Relaxed structures from a DFT study of these cases:
- Si on Ga's site with added H near the interface of Al2O3 on GaN(0001)
- Si on Ga's site near the interface of Al2O3 on GaN(0001)

They can include metastable forms and reference structures, such as a clean host or a free molecule. Learned potentials proposed many of the starting structures, and made any amorphous part.

A periodic cell (Al52Ga74H5N75O79Si, charge +2), relaxed in r2SCAN:
286
Lattice="11.4785 0 0 -0.4415 11.47 0 -0.3313 -0.3754 23.6772" pbc="T T T"
N 7.859 5.5 0.045
N 8.739 2.461 0.114
N 2.524 4.008 0.08
N 10.951 4.788 0.127
N 0.797 10.09 0.061
N 6.541 0.176 0.235
N 0.335 1.688 0.206
N 4.747 6.266 0.173
N 6.965 8.555 0.158
N 3.906 9.367 0.194
N 1.681 7.064 0.266
N 10.045 7.833 0.307
N 9.158 10.894 0.296
Ga 5.164 1.491 0.661
Ga 2.159 2.201 0.693
Ga 7.352 3.741 0.665
Ga 4.311 4.469 0.743
Ga 2.554 10.632 0.73
Ga 8.3 0.739 0.846
Ga 10.471 3.014 0.764
Ga 1.221 5.24 0.794
Ga 9.571 6.001 0.798
Ga 6.555 6.75 0.766
Ga 3.483 7.573 0.811
Ga 0.339 8.355 0.831
Ga 5.673 9.831 0.816
Ga 10.964 11.341 0.796
Ga 8.682 9.087 0.882
N 5.189 1.447 2.666
N 2.109 2.206 2.681
N 10.501 2.973 2.728
N 7.397 3.731 2.677
N 4.304 4.492 2.717
N 1.223 5.266 2.748
N 6.528 6.788 2.735
N 2.554 10.629 2.732
N 8.29 0.695 2.783
N 9.611 6.016 2.759
N 3.434 7.564 2.762
N 0.354 8.336 2.8
N 8.723 9.093 2.817
N 5.653 9.859 2.764
N 10.959 11.372 2.774
Ga 3.441 0.959 3.322
Ga 5.643 3.223 3.322
Ga 0.814 10.115 3.314
Ga 6.508 0.19 3.359
Ga 0.353 1.711 3.355
Ga 8.723 2.49 3.366
Ga 2.548 3.983 3.353
Ga 10.938 4.751 3.382
Ga 7.835 5.498 3.354
Ga 4.764 6.27 3.35
Ga 1.678 7.035 3.387
Ga 10.043 7.798 3.38
Ga 6.953 8.565 3.396
Ga 3.886 9.349 3.352
Ga 9.166 10.884 3.392
N 6.508 0.183 5.318
N 3.431 0.967 5.305
N 0.34 1.698 5.333
N 8.734 2.47 5.331
N 5.642 3.234 5.293
N 2.534 3.982 5.321
N 10.936 4.75 5.346
N 7.837 5.514 5.315
N 4.75 6.292 5.311
N 10.033 7.792 5.348
N 6.963 8.582 5.346
N 3.882 9.345 5.324
N 1.659 7.034 5.353
N 0.747 10.098 5.413
N 9.159 10.879 5.357
Ga 5.208 1.474 5.949
Ga 4.312 4.502 5.926
Ga 2.716 10.688 5.949
Ga 11.3 -0.02 5.99
Ga 8.266 0.694 5.965
Ga 2.095 2.217 5.982
Ga 10.491 2.976 5.985
Ga 7.401 3.74 5.956
Ga 1.218 5.241 5.992
Ga 9.587 6.001 5.971
Ga 6.521 6.789 5.952
Ga 3.432 7.553 5.957
Ga 0.292 8.204 5.978
Ga 8.725 9.084 5.981
Ga 5.66 9.868 5.96
H 0.965 10.105 6.414
N 8.306 0.658 7.919
N 5.154 1.431 7.894
N 2.085 2.206 7.936
N 10.522 2.927 7.946
N 7.411 3.734 7.908
N 4.306 4.509 7.868
N 9.618 6.032 7.921
N 6.534 6.813 7.896
N 3.416 7.572 7.899
N 8.747 9.087 7.925
N 5.596 9.888 7.905
N 2.376 10.582 7.946
N 1.201 5.288 7.962
N 0.371 8.461 7.978
N -0.422 11.267 7.994
Ga 5.625 3.232 8.514
Ga 4.766 6.293 8.497
Ga 6.951 8.613 8.528
Ga 6.508 0.2 8.57
Ga 3.401 0.95 8.597
Ga 8.731 2.448 8.558
Ga 2.566 3.996 8.55
Ga 10.898 4.742 8.596
Ga 7.837 5.53 8.569
Ga 1.683 7.069 8.596
Ga 10.039 7.8 8.608
Ga 3.846 9.342 8.553
Si 0.775 10.084 8.623
Ga 9.179 10.856 8.599
Ga 0.357 1.667 8.653
N 5.622 3.254 10.433
N 4.77 6.324 10.412
N 0.794 10.034 10.393
N 6.479 0.255 10.506
N 3.391 0.929 10.528
N 8.736 2.45 10.487
N 2.593 3.982 10.5
N 7.808 5.538 10.524
N 10.059 7.761 10.54
N 6.971 8.673 10.45
N 3.839 9.378 10.471
N 9.209 10.883 10.524
N 0.34 1.633 10.623
N 10.869 4.745 10.559
N 1.688 7.041 10.557
Ga 1.217 5.218 11.015
Ga 7.386 3.721 11.057
Ga 4.372 4.56 11.082
Ga 6.499 6.87 11.086
Ga 3.486 7.589 11.102
Ga 8.75 9.111 11.113
Ga 5.622 9.932 11.083
Ga 8.269 0.673 11.195
Ga 5.142 1.526 11.181
Ga 2.119 2.222 11.206
Ga 10.466 2.932 11.163
Ga 0.321 8.227 11.248
Ga 2.541 10.619 11.182
Ga 9.526 6.018 11.294
Ga -0.526 11.279 11.277
H 8.313 0.577 12.722
O 1.11 5.03 12.836
O 6.569 7.404 12.837
O 4.755 1.945 12.948
O 7.31 3.354 12.868
O 4.783 4.789 12.912
O 3.874 7.522 12.891
O 9.065 8.951 12.922
O 5.297 10.028 12.88
O 1.833 2.45 13.026
O -0.219 10.653 13.018
O 2.527 10.812 13.041
O 10.397 3.008 13.082
O 9.028 6.131 13.135
O 0.228 7.843 13.132
Al 8.124 7.668 13.679
Al 5.604 3.31 13.755
Al 0.519 3.591 13.802
Al 5.28 8.419 13.822
Al 8.723 2.912 13.896
Al 4.04 6.08 13.919
Al 0.851 6.38 13.943
Al 4.119 10.945 13.961
Al 10.56 9.176 14.077
Al 1.125 11.108 14.282
Al 2.874 2.376 14.488
O 8.667 1.335 14.742
O -0.271 5.227 14.83
O 2.44 6.196 14.755
Al 9.352 5.743 14.922
O 6.959 8.642 14.852
O 5.564 0.485 15.009
O 4.13 3.59 14.982
O 4.23 9.452 14.975
O 3.095 0.692 15.144
O 0.429 0.762 15.15
O 5.079 6.884 15.065
O 9.658 7.632 15.093
O 6.669 2.985 15.219
O 8.98 4.03 15.183
O 0.698 9.593 15.206
O 9.444 10.254 15.193
O 1.393 3.116 15.341
Al 10.153 0.508 15.37
Al 7.047 1.183 15.597
O 7.532 5.962 15.639
Al 7.965 9.655 15.938
Al 6.502 7.336 16.132
Al 7.463 4.237 16.285
Al 4.536 0.845 16.503
Al 2.438 6.509 16.501
Al 0.644 1.988 16.627
Al -0.142 5.102 16.642
O 7.279 11.112 16.567
Al 4.336 3.966 16.714
Al 4.077 9.178 16.667
O 10.346 1.476 16.823
O 2.606 8.228 16.842
O 0.745 6.567 16.855
Al 0.97 9.061 16.875
O 9.736 5.837 16.952
Al 9.617 7.621 17.029
O 7.97 8.284 17.076
O 6.166 1.456 17.212
O 3.815 2.361 17.256
O 5.916 4.535 17.352
O 3.214 5.212 17.407
O 5.333 8.074 17.355
O 10.755 8.923 17.427
O 0.039 3.588 17.5
O 3.99 10.77 17.47
O 8.507 3.832 17.768
Al 9.556 2.464 18.024
Al 7.155 0.377 18.088
O 1.532 1.395 18.103
O 1.548 9.846 18.462
Al 9.057 5.369 18.697
O 8.505 1.195 18.763
Al 3.282 2.314 18.942
O 9.693 7.226 18.998
Al 5.071 7.687 19.067
Al 10.276 9.327 19.108
Al 1.539 -0.024 19.193
Al 5.885 4.642 19.18
O 5.914 10.807 19.263
O -0.625 11.04 19.303
Al 0.313 3.487 19.381
O 2.138 3.677 19.361
Al 2.923 5.326 19.373
O 4.643 6.018 19.417
O 1.663 6.648 19.448
O 3.746 8.823 19.441
O 8.689 10.131 19.381
Al 4.1 10.663 19.37
O 10.573 2.212 19.49
O 10.703 4.97 19.453
O 3.391 0.606 19.609
Al 1.938 8.452 19.65
Al 9.872 0.518 19.689
O 4.802 3.273 19.656
O 7.526 5.213 19.701
Al -0.204 6.678 19.823
O 6.496 8.103 19.948
Al 7.116 9.695 19.877
O 0.104 8.515 20.085
O 1.579 -0.282 21.144
O 6.726 2.083 21.35
O 0.532 3.628 21.315
O 3.038 5.146 21.305
O 3.98 10.629 21.338
O 9.333 0.641 21.424
Al 5.234 2.942 21.532
O 5.8 4.771 21.538
O 2.032 8.646 21.48
O 3.409 2.29 21.566
O 8.956 3.862 21.584
Al 7.596 5.134 21.636
O 10.784 6.325 21.568
Al 3.164 0.463 21.668
O 8.021 6.922 21.735
O 7.243 9.763 21.651
O 4.83 7.644 21.756
O 10.033 9.268 21.771
Al 0.472 9.593 21.764
Al 8.344 2.138 21.896
Al 2.233 3.646 21.856
Al 10.603 4.523 21.911
Al 6.631 8.072 21.887
Al 4.475 5.898 21.981
Al 3.662 9.004 22.003
Al 9.628 7.53 22.149
Al 8.767 10.485 22.145
H 6.248 -0.228 22.89
H -0.022 1.286 22.861
H 1.343 6.72 22.922
N 3.092 0.516 23.661
N 5.261 2.869 23.657

A periodic cell (Al52Ga74H5N75O79Si, charge +2), relaxed in r2SCAN:
286
Lattice="11.4785 0 0 -0.4415 11.47 0 -0.3313 -0.3754 23.6772" pbc="T T T"
N 7.861 5.494 0.048
N 0.795 10.082 0.042
N 8.741 2.454 0.118
N 2.526 4.002 0.084
N 10.952 4.783 0.132
N 6.543 0.167 0.238
N 0.338 1.685 0.2
N 4.749 6.262 0.176
N 6.965 8.551 0.16
N 3.907 9.358 0.19
N 1.685 7.059 0.257
N 10.043 7.828 0.301
N 9.155 10.885 0.289
Ga 5.165 1.481 0.66
Ga 2.162 2.191 0.694
Ga 7.355 3.735 0.669
Ga 4.317 4.464 0.742
Ga 2.547 10.619 0.729
Ga 8.303 0.728 0.849
Ga 10.474 3.006 0.765
Ga 1.224 5.241 0.794
Ga 9.574 6 0.804
Ga 6.558 6.746 0.769
Ga 3.483 7.569 0.815
Ga 0.341 8.351 0.827
Ga 5.669 9.823 0.823
Ga 10.966 11.331 0.787
Ga 8.684 9.081 0.887
N 5.195 1.438 2.666
N 2.117 2.197 2.688
N 10.505 2.968 2.73
N 7.401 3.725 2.684
N 4.315 4.488 2.715
N 1.227 5.265 2.749
N 6.535 6.784 2.739
N 2.542 10.611 2.706
N 10.954 11.369 2.741
N 8.294 0.686 2.787
N 9.616 6.011 2.766
N 3.436 7.559 2.764
N 0.353 8.324 2.773
N 8.727 9.087 2.821
N 5.648 9.851 2.77
Ga 3.448 0.918 3.303
Ga 0.349 1.688 3.337
Ga 5.646 3.212 3.321
Ga 2.556 3.987 3.331
Ga 4.768 6.271 3.347
Ga 6.514 0.18 3.359
Ga 8.728 2.481 3.364
Ga 10.944 4.744 3.383
Ga 7.843 5.495 3.357
Ga 1.673 7.044 3.388
Ga 10.061 7.797 3.388
Ga 6.956 8.564 3.398
Ga 3.87 9.351 3.363
Ga 0.795 10.106 3.373
Ga 9.183 10.879 3.395
N 6.526 0.175 5.322
N 3.448 0.894 5.298
N 0.36 1.673 5.332
N 8.746 2.46 5.335
N 5.646 3.217 5.298
N 2.55 3.989 5.311
N 7.854 5.512 5.321
N 4.762 6.289 5.312
N 3.858 9.353 5.338
N 0.781 10.098 5.331
N 10.948 4.732 5.355
N 1.658 7.045 5.359
N 10.071 7.801 5.361
N 6.963 8.586 5.351
N 9.198 10.876 5.366
Ga 2.154 2.182 5.809
Ga 5.202 1.442 5.931
Ga 7.412 3.734 5.947
Ga 4.329 4.502 5.913
Ga 6.535 6.791 5.944
Ga 3.436 7.556 5.944
Ga 5.632 9.865 5.95
Ga 8.293 0.674 5.957
Ga 10.506 2.946 5.969
Ga 1.225 5.262 5.979
Ga 9.615 6.012 5.965
Ga 0.344 8.329 5.973
Ga 8.739 9.08 5.966
Ga 2.526 10.602 5.95
Ga -0.517 11.364 5.976
H 1.191 2.817 7.569
N 8.299 0.656 7.92
N 5.117 1.442 7.889
N 2.018 2.3 7.899
N 7.419 3.73 7.905
N 4.335 4.526 7.864
N 9.63 6.02 7.925
N 6.546 6.815 7.894
N 3.418 7.575 7.898
N 8.748 9.073 7.921
N 5.593 9.89 7.903
N 10.553 2.9 7.959
N 1.214 5.281 7.968
N 0.376 8.457 7.99
N 2.364 10.597 7.969
N -0.432 11.243 8.009
Ga 5.634 3.235 8.509
Ga 4.784 6.315 8.495
Ga 6.952 8.615 8.519
Ga 3.845 9.346 8.546
Ga 6.497 0.199 8.558
Ga 3.412 0.891 8.592
Ga 8.728 2.444 8.554
Ga 2.631 4.089 8.598
Ga 10.905 4.738 8.608
Ga 7.846 5.53 8.565
Ga 1.68 7.08 8.59
Ga 10.049 7.794 8.601
Si 0.773 10.069 8.61
Ga 9.158 10.831 8.594
Ga 0.232 1.548 8.766
N 5.623 3.259 10.427
N 4.772 6.329 10.413
N 6.968 8.677 10.446
N 0.785 10.032 10.398
N 6.468 0.258 10.495
N 3.368 0.946 10.506
N 8.738 2.448 10.485
N 2.602 3.992 10.522
N 7.809 5.538 10.523
N 10.058 7.757 10.54
N 3.834 9.385 10.469
N 9.201 10.88 10.524
N 10.871 4.74 10.569
N 1.689 7.041 10.558
N 0.326 1.619 10.68
Ga 1.214 5.228 11.03
Ga 7.387 3.723 11.056
Ga 4.389 4.569 11.098
Ga 6.503 6.875 11.084
Ga 3.486 7.595 11.1
Ga 8.745 9.104 11.113
Ga 5.616 9.934 11.079
Ga 8.26 0.67 11.191
Ga 5.139 1.531 11.167
Ga 2.117 2.232 11.224
Ga 10.451 2.94 11.192
Ga 0.32 8.225 11.25
Ga 2.526 10.618 11.177
Ga 9.524 6.021 11.299
Ga -0.539 11.246 11.305
H 8.294 0.573 12.719
O 1.105 5.03 12.845
O 6.571 7.405 12.835
O 4.755 1.938 12.93
O 7.306 3.349 12.864
O 4.784 4.787 12.925
O 3.875 7.526 12.889
O 9.065 8.947 12.922
O 5.297 10.032 12.878
O 1.829 2.458 13.036
O -0.223 10.641 13.038
O 2.523 10.822 13.033
O 10.387 3.011 13.099
O 9.027 6.127 13.14
O 0.227 7.838 13.136
Al 8.124 7.666 13.683
Al 5.599 3.296 13.757
Al 0.508 3.599 13.82
Al 5.283 8.424 13.822
Al 8.705 2.911 13.911
Al 4.041 6.088 13.92
Al 0.849 6.381 13.955
Al 4.117 10.949 13.958
Al 10.558 9.167 14.09
Al 1.125 11.101 14.296
Al 2.857 2.371 14.507
O 8.664 1.326 14.74
O -0.271 5.221 14.837
O 2.443 6.193 14.756
Al 9.35 5.742 14.931
O 6.959 8.643 14.852
O 5.557 0.493 15.006
O 4.133 3.565 14.987
O 4.23 9.456 14.973
O 3.088 0.683 15.145
O 5.08 6.89 15.063
O 9.658 7.631 15.095
O 0.427 0.759 15.156
O 6.68 2.98 15.212
O 8.979 4.03 15.191
O 0.698 9.584 15.212
O 9.443 10.251 15.199
Al 10.152 0.505 15.374
O 1.387 3.113 15.351
Al 7.045 1.175 15.6
O 7.528 5.961 15.64
Al 7.963 9.654 15.943
Al 6.501 7.336 16.134
Al 7.459 4.235 16.29
Al 4.534 0.842 16.508
Al 2.44 6.507 16.504
Al 0.637 1.986 16.638
O 7.271 11.109 16.567
Al 4.332 3.956 16.719
Al -0.142 5.104 16.653
Al 4.077 9.178 16.667
O 10.339 1.48 16.823
O 0.743 6.576 16.844
O 2.61 8.224 16.841
Al 0.967 9.048 16.882
O 9.734 5.837 16.952
Al 9.613 7.62 17.039
O 7.966 8.28 17.075
O 6.165 1.455 17.211
O 3.808 2.353 17.261
O 5.913 4.526 17.351
O 3.21 5.204 17.403
O 5.332 8.071 17.354
O 10.75 8.921 17.432
O 0.042 3.587 17.503
O 3.99 10.768 17.47
O 8.505 3.832 17.77
Al 9.55 2.463 18.029
Al 7.15 0.375 18.092
O 1.524 1.388 18.107
O 1.547 9.839 18.462
Al 9.055 5.367 18.702
O 8.502 1.193 18.763
Al 3.285 2.31 18.953
O 9.689 7.222 18.998
Al 5.07 7.682 19.067
Al 10.273 9.325 19.117
Al 1.538 -0.031 19.196
Al 5.884 4.637 19.184
O 5.91 10.803 19.262
O -0.628 11.036 19.306
Al 0.312 3.484 19.386
O 2.137 3.673 19.361
O 10.704 4.969 19.443
Al 2.923 5.321 19.378
O 4.642 6.012 19.409
O 1.662 6.642 19.442
O 3.745 8.818 19.435
O 8.683 10.13 19.371
Al 4.098 10.657 19.373
O 10.57 2.21 19.491
O 3.391 0.601 19.606
Al 1.94 8.446 19.649
Al 9.869 0.514 19.69
O 4.803 3.267 19.656
O 7.524 5.207 19.703
Al -0.205 6.674 19.826
O 6.497 8.096 19.943
Al 7.113 9.69 19.875
O 0.106 8.508 20.082
O 1.58 -0.289 21.14
O 6.728 2.08 21.348
O 0.531 3.629 21.315
O 3.038 5.142 21.306
O 3.979 10.622 21.336
O 9.329 0.635 21.423
Al 5.235 2.936 21.538
O 5.798 4.766 21.537
O 2.035 8.639 21.475
O 3.407 2.286 21.562
O 8.958 3.857 21.585
Al 7.595 5.128 21.642
O 10.778 6.318 21.565
O 7.238 9.758 21.647
Al 3.163 0.456 21.671
O 8.016 6.915 21.734
O 4.83 7.637 21.75
O 10.025 9.26 21.755
Al 0.473 9.586 21.762
Al 8.344 2.132 21.9
Al 2.233 3.643 21.86
Al 10.602 4.519 21.921
Al 6.629 8.067 21.889
Al 4.475 5.893 21.986
Al 3.663 8.998 22.005
Al 9.623 7.524 22.148
Al 8.763 10.477 22.142
H 6.251 -0.241 22.894
H -0.015 1.291 22.855
H 1.353 6.712 22.913
N 3.093 0.508 23.658
N 5.264 2.861 23.657

A periodic cell (Al52Ga74H5N75O79Si, charge +2), relaxed in r2SCAN:
286
Lattice="11.4785 0 0 -0.4415 11.47 0 -0.3313 -0.3754 23.6772" pbc="T T T"
N 7.864 5.501 0.047
N 0.799 10.093 0.043
N 8.743 2.462 0.118
N 2.529 4.01 0.076
N 10.954 4.79 0.129
N 6.544 0.176 0.24
N 0.34 1.696 0.192
N 4.753 6.268 0.173
N 6.968 8.558 0.16
N 3.911 9.369 0.185
N 1.688 7.066 0.256
N 10.047 7.836 0.303
N 9.156 10.893 0.288
Ga 5.164 1.489 0.665
Ga 2.163 2.2 0.692
Ga 7.356 3.742 0.67
Ga 4.315 4.47 0.743
Ga 2.555 10.635 0.726
Ga 10.477 3.013 0.766
Ga 1.228 5.244 0.79
Ga 9.576 6.007 0.801
Ga 6.56 6.753 0.768
Ga 3.489 7.579 0.807
Ga 0.346 8.361 0.824
Ga 5.673 9.832 0.822
Ga 10.967 11.346 0.783
Ga 8.305 0.736 0.851
Ga 8.687 9.09 0.886
N 5.192 1.446 2.669
N 2.115 2.206 2.678
N 10.506 2.976 2.729
N 7.402 3.731 2.683
N 4.309 4.495 2.716
N 1.229 5.264 2.742
N 6.537 6.791 2.739
N 2.557 10.634 2.7
N 10.953 11.387 2.735
N 8.296 0.692 2.788
N 9.616 6.02 2.765
N 3.448 7.571 2.754
N 0.362 8.336 2.775
N 8.73 9.094 2.824
N 5.654 9.859 2.771
Ga 3.44 0.945 3.33
Ga 5.643 3.22 3.321
Ga 2.553 3.981 3.349
Ga 4.769 6.275 3.345
Ga 0.809 10.136 3.346
Ga 6.514 0.191 3.359
Ga 0.358 1.704 3.35
Ga 8.73 2.487 3.365
Ga 10.945 4.751 3.378
Ga 7.842 5.499 3.354
Ga 1.689 7.039 3.359
Ga 10.065 7.805 3.377
Ga 6.958 8.569 3.399
Ga 3.873 9.365 3.358
Ga 9.187 10.888 3.395
N 6.528 0.184 5.321
N 3.428 0.943 5.312
N 0.349 1.687 5.332
N 8.744 2.463 5.333
N 5.642 3.226 5.293
N 2.537 3.99 5.32
N 10.941 4.746 5.349
N 7.852 5.516 5.321
N 4.764 6.292 5.311
N 1.685 7.036 5.327
N 3.862 9.366 5.334
N 0.805 10.139 5.297
N 10.095 7.811 5.37
N 6.971 8.586 5.359
N 9.203 10.871 5.373
Ga 0.407 8.354 5.838
Ga 5.195 1.451 5.936
Ga 7.405 3.728 5.938
Ga 4.315 4.501 5.915
Ga 9.612 6.018 5.949
Ga 6.53 6.79 5.943
Ga 3.448 7.566 5.935
Ga 5.636 9.877 5.942
Ga 2.547 10.645 5.946
Ga -0.068 -0.09 5.968
Ga 8.297 0.677 5.959
Ga 2.107 2.212 5.963
Ga 10.507 2.958 5.973
Ga 1.22 5.262 5.971
Ga 8.748 9.078 5.96
N 8.322 0.632 7.923
N 5.166 1.432 7.89
N 2.089 2.216 7.932
N 10.52 2.922 7.945
N 7.392 3.689 7.898
N 4.301 4.513 7.865
N 9.561 5.956 7.92
N 6.529 6.807 7.901
N 3.412 7.583 7.892
H 11.018 8.54 7.944
N 0.556 8.567 7.883
N 8.746 9.062 7.939
N 5.59 9.898 7.898
N 1.182 5.296 7.955
N 2.427 10.635 7.968
N -0.405 11.272 7.998
Ga 5.605 3.218 8.506
Ga 2.558 4.001 8.538
Ga 4.75 6.296 8.491
Ga 6.892 8.626 8.524
Ga 3.843 9.36 8.545
Ga 6.514 0.205 8.565
Ga 3.423 0.972 8.591
Ga 0.363 1.675 8.641
Ga 8.736 2.426 8.552
Ga 10.897 4.72 8.601
Ga 7.76 5.449 8.566
Ga 1.695 7.051 8.585
Si 0.856 10.187 8.602
Ga 9.205 10.849 8.608
Ga 9.587 7.595 8.797
N 5.614 3.255 10.43
N 4.761 6.328 10.41
N 0.798 10.045 10.379
N 6.477 0.257 10.506
N 3.391 0.939 10.53
N 8.734 2.447 10.485
N 2.586 3.991 10.492
N 7.798 5.532 10.527
N 1.674 7.048 10.542
N 6.963 8.674 10.451
N 3.836 9.381 10.469
N 9.212 10.88 10.533
N 0.339 1.634 10.619
N 10.86 4.742 10.566
N 10.013 7.743 10.603
Ga 1.21 5.222 11.015
Ga 7.375 3.706 11.058
Ga 4.365 4.562 11.079
Ga 6.486 6.868 11.094
Ga 3.48 7.596 11.098
Ga 5.608 9.94 11.086
Ga 8.264 0.675 11.196
Ga 5.137 1.528 11.185
Ga 2.118 2.229 11.2
Ga 10.465 2.921 11.167
Ga 0.32 8.241 11.231
Ga 8.713 9.144 11.165
Ga 2.543 10.628 11.183
Ga -0.518 11.282 11.276
Ga 9.512 5.969 11.355
H 8.313 0.566 12.723
O 1.102 5.036 12.833
O 6.572 7.407 12.841
O 7.309 3.351 12.869
O 4.784 4.792 12.908
O 3.874 7.526 12.886
O 5.293 10.034 12.884
O 4.748 1.95 12.952
O 1.834 2.458 13.018
O 9.049 8.95 12.951
O -0.222 10.646 13.015
O 2.522 10.808 13.04
O 10.395 3.014 13.084
O 0.214 7.839 13.112
O 9.016 6.115 13.164
Al 8.117 7.658 13.709
Al 5.602 3.312 13.759
Al 0.522 3.594 13.804
Al 5.276 8.426 13.828
Al 8.72 2.915 13.905
Al 4.04 6.082 13.915
Al 0.847 6.386 13.942
Al 4.111 10.953 13.972
Al 10.557 9.176 14.091
Al 1.122 11.098 14.286
Al 2.881 2.371 14.476
O 8.667 1.333 14.739
O 2.439 6.201 14.746
O -0.265 5.228 14.836
O 6.952 8.644 14.861
O 5.567 0.49 15.011
O 4.132 3.591 14.981
Al 9.357 5.74 14.953
O 4.229 9.457 14.978
O 3.103 0.685 15.134
O 5.076 6.886 15.063
O 9.653 7.634 15.098
O 0.433 0.755 15.152
O 6.672 2.987 15.217
O 8.978 4.029 15.192
O 0.69 9.576 15.201
O 9.443 10.258 15.201
O 1.403 3.109 15.331
Al 10.156 0.513 15.374
Al 7.05 1.184 15.599
O 7.53 5.967 15.643
Al 7.964 9.658 15.945
Al 6.495 7.338 16.141
Al 7.457 4.238 16.29
Al 4.541 0.851 16.509
Al 2.447 6.521 16.492
Al 0.652 1.998 16.627
O 7.279 11.116 16.569
Al 4.331 3.969 16.714
Al -0.125 5.124 16.652
Al 4.08 9.188 16.673
O 10.349 1.503 16.812
O 0.746 6.61 16.83
O 2.616 8.234 16.836
O 9.742 5.841 16.947
Al 0.962 9.031 16.873
Al 9.609 7.625 17.047
O 7.963 8.285 17.08
O 6.172 1.463 17.213
O 3.815 2.364 17.257
O 5.912 4.538 17.351
O 3.206 5.216 17.398
O 5.331 8.076 17.357
O 10.743 8.93 17.429
O 0.072 3.607 17.495
O 3.996 10.778 17.473
O 8.507 3.839 17.769
Al 9.55 2.469 18.024
Al 7.155 0.38 18.092
O 1.533 1.395 18.098
O 1.543 9.84 18.452
Al 9.058 5.37 18.703
O 8.509 1.198 18.76
Al 3.295 2.319 18.951
O 9.688 7.221 18.993
Al 5.071 7.689 19.071
Al 10.281 9.343 19.112
Al 1.546 -0.025 19.185
Al 5.886 4.644 19.184
O 5.917 10.808 19.263
O -0.622 11.05 19.3
Al 0.32 3.494 19.378
O 2.146 3.68 19.361
O 10.71 4.976 19.438
Al 2.923 5.331 19.375
O 4.642 6.018 19.407
O 1.66 6.65 19.437
O 3.746 8.826 19.434
O 8.69 10.138 19.374
Al 4.105 10.666 19.376
O 10.575 2.222 19.481
O 3.395 0.607 19.602
Al 1.938 8.455 19.646
Al 9.876 0.527 19.691
O 4.811 3.271 19.655
O 7.527 5.213 19.702
Al -0.206 6.681 19.825
O 6.501 8.102 19.943
Al 7.12 9.694 19.874
O 0.103 8.515 20.079
O 1.585 -0.283 21.134
O 6.732 2.085 21.348
O 0.534 3.636 21.31
O 3.04 5.153 21.303
O 3.983 10.631 21.332
O 9.335 0.645 21.422
Al 5.239 2.942 21.539
O 5.801 4.772 21.535
O 2.036 8.646 21.471
O 3.412 2.294 21.556
O 8.96 3.863 21.583
Al 7.598 5.135 21.641
O 10.779 6.324 21.563
O 7.242 9.764 21.646
Al 3.165 0.465 21.669
O 8.02 6.923 21.734
O 4.833 7.644 21.747
O 10.03 9.269 21.758
Al 0.476 9.596 21.764
Al 8.346 2.14 21.902
Al 2.237 3.65 21.854
Al 10.606 4.524 21.919
Al 6.632 8.074 21.89
Al 4.478 5.899 21.985
Al 3.665 9.006 22.001
Al 9.626 7.533 22.149
Al 8.767 10.486 22.141
H -0.014 1.305 22.847
H 6.251 -0.229 22.896
H 1.355 6.719 22.912
N 3.096 0.519 23.651
N 5.265 2.869 23.657
